Simulation summary

| crystal | space group | case | functional | remark | result |
|---|---|---|---|---|---|
| transfer of one H atom from adsorbed cyclo[CH2CHCHCHCHCH] to the Ru(0001) surface to leave adsorbed C6H6 | - | - | rev-vdW-DF2 | not checked against measurements | ΔE of reaction with adsorbates at infinite separation -0.62 eV |
| amorphous oxide with a metal composition of In:Ga:Zn = 4:2:3 | - | O atom (neighbours Zn at 1.89 Å (which has 4 O), Zn at 1.94 Å (4 O), In at 2.02 Å (6 O); 3.25 Å from the defect) at an O vacancy holding one H (charge -1; as H on metal; the missing O was bonded to 2 In and 1 Ga; nearest metals Ga at 1.7 Å, In at 2.1 Å, Zn at 2.7 Å, In at 3.4 Å and Zn at 3.5 Å) | DFT (r2SCAN) | not checked against measurements; a learned potential made the glass; it may ionize in a larger cell; metals trap two of the electrons, and in HSE06 such forms are almost never as stable as charge +1; includes a lasting rearrangement of the glass; without the cell's charged background, about 0.2 eV higher per unit of positive charge; with the core hole its sign may differ | ΔE_B(O 1s, initial state) with respect to the pristine-film O average -1.23 eV; initial-state oxygen 1s core-electron binding energy minus that of the same atom without the defect -0.89 eV |
| amorphous In-Ga-Zn oxide (In:Ga:Zn = 2:1:1) | - | O atom (bonded to 3 In; to 4 In without the defect; 2.24 Å from the defect) at an O vacancy (charge 0; the missing O was bonded to 3 In and 1 Ga; nearest metals In at 1.5 Å, In at 1.9 Å, Ga at 2.4 Å, In at 2.8 Å and Zn at 3.2 Å) | DFT (r2SCAN) | not checked against measurements; a learned potential made the glass; includes a lasting rearrangement of the glass; with the core hole its sign may differ | ΔE_B(O 1s, initial state) with respect to the pristine-film O average -0.58 eV; initial-state oxygen 1s core-electron binding energy minus that of the same atom without the defect 0.03 eV |
| NH3 adsorbate on the clean (111) surface of aluminum | - | coverage 0.91 per nm², intact | r2SCAN+rVV10 | - | deformation energy of the surface 0.08 eV; E_def(adsorbate) 0.01 eV; interaction energy of adsorbate and substrate frozen in their adsorbed geometries -0.87 eV; dispersion component of the adsorption energy from the nonlocal correlation functional -0.12 eV; zero-point energy change upon adsorption (ΔZPE) 0.10 eV; highest harmonic wavenumber of the adsorbate 3515 1/cm |
| Cu | - | Cu-vacancy-assisted migration of Cu-site In, path: the lowest for long-range travel | DFT (PBEsol) | - | barrier height for migration 0.87 eV |
| amorphous In-Ga oxide (In:Ga = 3:1) | - | defect-free, quenched sample 4 | LAK ΔSCF on r2SCAN geometries | such values missed their lab check; a learned potential made the glass | offset of the average oxygen 1s minus indium 3d binding-energy difference from the crystalline In2O3 value -0.01 eV; shift in the mean binding-energy separation (O 1s minus Ga 2p) with respect to crystalline β-Ga2O3 -0.30 eV |
| GaN | - | Ga self-interstitial, net spin 0 μB at charge +3 and 1 μB at charge +2 | hybrid DFT (HSE06) | such barriers missed their lab check, and real ones can be far lower | classical h⁺ capture barrier (CCD curve crossing, q_initial = +2) 0.65 eV |
| monoclinic HfO2 | - | N-H pair (N(i)–H(i)), net spin 0 μB at charge 0 and 1 μB at charge -1 | HISS | a lower electronic state was found; one charge is never the lowest (negative U); the host also self-traps holes; such values missed their lab check | free-to-bound emission linewidth at 0 K (hole capture in charge state -1) 0.65 eV |
| PtSi | Pnma | [100](010) slip, between atomic planes 1.80 Å apart, axes b < a < c | RPBE on r2SCAN geometries | not checked against measurements | γ_us (normal relaxation only) 1569 mJ/m² |
| benzaldehyde adsorbed on amorphous SiO2 with 2.1 OSiMe3 and 2.1 OH per nm² | - | coverage 0.69 per nm², reacted: C8H9O (with CH3 from the surface, on Si) | ωB97M-V//r2SCAN+rVV10 | not checked against measurements; one small patch, and a learned potential made the glass; the surface is metastable, as it has a lower form; other products may be lower | reactive adsorption energy relative to the gas-phase molecule (negative = exothermic) -1.96 eV |
| ordered Si0.5Ge0.5 | F-43m | Ge primary knock-on atom (PKA), bonded to 4 Si, 144-atom cell at 0 K, kicked about 3° off [111], 68° from pointing at a bonded neighbour, on a line that passes 2.1 Å from the Si atom 4.1 Å ahead, one trajectory after a recoil of 13.1 eV | DFT (r2SCAN) | not checked against measurements | trajectory maximum of E_pot − E_pot(perfect crystal) 10.65 eV |
| o-phase Hf0.5Zr0.5O2 MIM stack with TiN(111) as both electrodes | - | N atom (bonded to 3 Ti at 2.10 to 2.15 Å and 2 Zr at 2.15 to 2.19 Å; 3.6 Å from the defect's centre; 1.3 Å outside the electrode's outer plane that the polarization points towards) at Al on Ti's site (in the electrode's outer plane that the polarization points towards) in a stack | PBEsol ΔSCF on r2SCAN geometries | atoms' shifts narrowly missed their lab check; one small model of the interface; includes a wider rearrangement of the stack; atoms move off their sites; the stack's own moments are left out | Fermi-level-referenced N 1s binding energy (calibrated with one measured line) 397.34 eV; ΔBE of N 1s (reference: mean line inside the electrode, defect absent) 0.02 eV; N 1s ΔBE (initial-state part, ref. mean BE inside the electrode without the defect) -0.08 eV; N 1s BE shift due to core-hole screening, relative to the mean line inside the electrode with the defect absent 0.10 eV |
| rutile-structured TiO2 with 2 indium substituted for titanium and 1 missing oxygen atom per 8 formula units | - | lowest arrangement found, stress-free, space group Imm2 | r2SCAN+rVV10 | not checked against measurements | In-site ECoN 6; maximum indium offset with respect to its site in the ideal structure 0.09 Å; maximum oxygen offset with respect to its site in the ideal structure 0.19 Å |
| hydrogenated amorphous silicon, with 10% H (modelled as H12Si108) | - | one Ar atom, at one cell's bottleneck, in a ring of 12 Si atoms, centred 2.18 Å from the nearest atom of the undisturbed glass, closest contact Ar to Si 2.61 Å | r2SCAN+rVV10 | a learned potential made the glass | jump distance 3.3 Å; maximum net displacement of a glass atom in the jump over the barrier 0.5 Å; single-jump E_a from the less stable side (coarser settings) 0.62 eV; single-jump E_a from the more stable side (coarser settings) 2.77 eV |
| threefold-coordinated Ge with two Si and one Ge neighbours and an unpaired dangling bond, near SiO2 on relaxed Si0.5Ge0.5(001) | - | 0.5 Å into the Si0.5Ge0.5 from interface 2, total charge 0, reaction: Ge• + H2 → Ge-H + H | DFT (r2SCAN) | one path at one site in one model; the released atom ends up bonded, not free; more than one step, with one saddle converged; only H's modes are counted; the same calculation in HSE06 missed its lab check | ΔZPE of the forward barrier for H -0.082 eV; ZPE correction to the forward barrier (D) -0.058 eV; ΔZPE of the reverse barrier with hydrogen -0.184 eV; zero-point energy correction to the reverse barrier for deuterium -0.130 eV; ZPE correction to the reaction energy (H) 0.101 eV; difference in zero-point energy between products and reactants, with deuterium 0.072 eV |
| Al3Zr | I4/mmm | Zr randomly substituted for Al, D023 structure, 2.9 per 100 lattice sites, or 4% of the Al sites | DFT (PBEsol) | - | N(E_F) 0.34 states/(eV atom) |
| amorphous hydrogenated silicon carbonitride (a-SiCN:H) containing 39 at.% hydrogen (Si36N22C28H54 model) | - | one triplet O2 molecule, at one cell's bottleneck, centred 1.9 Å from the nearest atom of the undisturbed glass, closest contact O to H 2.30 Å | r2SCAN+rVV10 | the glass is a bond-switching model; the search can miss sites where the gas takes an electron or reacts | jump distance 6.1 Å; maximum net displacement of a glass atom in the jump over the barrier 0.1 Å; single-jump E_a from the less stable side (coarser settings) 0.24 eV; single-jump E_a from the more stable side (coarser settings) 0.28 eV |
| TiAl | P4/mmm | glide on (111) with slip vector 1/6[11-2], under 2% compressive biaxial strain in the plane | DFT (r2SCAN) | not checked against measurements | ideal shear strength (atoms relaxed only normal to the slip plane) 4.84 GPa |
| polar orthorhombic ZrO2 (space group 29) with a cation-site Sn fraction of 3.12% | - | stress-free, one quasi-random Zr31SnO64 cell | r2SCAN+rVV10 | not checked against measurements | isotropic aggregate bulk modulus, (K_V + K_R)/2 204 GPa; Hill-averaged shear modulus 108 GPa |
| w-ZnO:Be with Be at 8.33% of cation sites | - | (0001) film at -1% biaxial strain, one quasi-random Zn44Be4O48 cell, single domain | r2SCAN+rVV10 | - | electronic (clamped-ion) part of the piezoelectric coefficient e33 -0.70 C m⁻²; ion-relaxation contribution to e33 1.86 C m⁻²; clamped-ion elastic modulus C33 343 GPa |
| an isolated pair of neutral Be and Te atoms | - | lowest electronic state found, positive if the Te end is positive | scalar-relativistic r2SCAN | - | electric dipole moment at an internuclear distance of 1.5 Å -2.83 D; electric dipole moment at an internuclear distance of 1.6 Å -3.21 D; electric dipole moment at an internuclear distance of 1.8 Å -3.77 D; electric dipole moment at an internuclear distance of 2 Å -4.16 D |
| amorphous In-Ga-Zn oxide (In:Ga:Zn = 1:4:1) | - | Ga atom (with a share of the trapped electrons; neighbours O at 1.84, 1.85 and 1.97 Å; nearest metal Ga at 2.46 Å; 1.34 Å from the defect) at an O vacancy (charge 0; the missing O was bonded to 1 In and 2 Ga; nearest metals Ga at 1.3 Å, Ga at 1.6 Å, In at 2.2 Å, In at 3.4 Å and Ga at 3.4 Å) | LAK ΔSCF on r2SCAN geometries | not checked against measurements; a learned potential made the glass | ΔBE(Ga 2p) relative to the Ga mean in the defect-free film -0.47 eV |
| Mo (110), bare | - | reaction SiPh(OMe)3 → SiPh(OMe)2* + OMe* (SiPh(OMe)3 = trimethoxy(phenyl)silane), 1.12 nm² cell, gas at 10 Pa | transition-state theory on rev-vdW-DF2//r2SCAN+rVV10 | this method missed its lab check on sticking probabilities; crowded by its periodic images; the product can fall back, so it assumes a further step that takes 1 s | log10 of the net rate per site in s⁻¹ at 150 °C, ignoring competing reactions 4.3; log10 of the net rate per site in s⁻¹ at 250 °C, ignoring competing reactions 4.2; log10 of the net rate per site in s⁻¹ at 350 °C, ignoring competing reactions 4.0; log10 of the net rate per site in s⁻¹ at 450 °C, ignoring competing reactions 3.6 |
| O_i in a-In-Ga-Zn-O (In:Ga:Zn = 2:1:2) | - | at a site where it rests at charge 0 as a peroxide ion, with O bonded to Ga at 1.93 Å, In at 2.32 Å, In at 2.50 Å, and O bonded to Ga at 1.99 Å, Zn at 2.05 Å | DD-PBE0 | a learned potential made the glass; not checked against measurements, and a related check on crystals missed; one site in one model; includes a lasting rearrangement of the glass | transition level ε(−2/0) measured down from the CBM 1.04 eV; transition level ε(−2/0) measured from the VBM 2.05 eV |